Simulation summary

We ran HSE06+D3 on RbSrSb (Pnma) and found that its volume is 39.1 Å³/atom.